trigonal TiRuV2N4 (space group P3m1, trigonal) by hybrid DFT (HSE06) => calculated band gap 0.00 eV
rhombohedral CdO (space group R3m, rhombohedral) by hybrid DFT (HSE06) => calculated band gap 1.05 eV; vs experiment: CdO (phase not stated): band gap = 0.84 eV (low-temperature data where available)
orthorhombic Hf2ZrGa3Al6 (space group Fmmm, orthorhombic) by HISS+SOC => calculated band gap 0.00 eV
rhombohedral TaIrPtAl (space group R3m, rhombohedral), constrained to the TaIrCoAl lattice by hybrid DFT (HSE06) => calculated band gap 0.00 eV
cubic Mg2Si, -1% (111) biaxial strain by N12 => calculated band gap 0.00 eV; vs experiment: unstrained Mg2Si (antifluorite, Fm-3m): band gap = 0.77 eV (0 K, indirect)
tetragonal MgY2Rh (space group P4/mmm, tetragonal) by HISS => calculated band gap 0.00 eV
rhombohedral Pb3Nb2O8 (space group R-3m, rhombohedral) by DD-RSH-CAM => calculated band gap 4.87 eV; vs experiment: Pb3Nb2O8 (phase not stated): band gap = 2.72 eV
Ta2NbMoP4 (space group Pmm2) by WC => calculated band gap 0.00 eV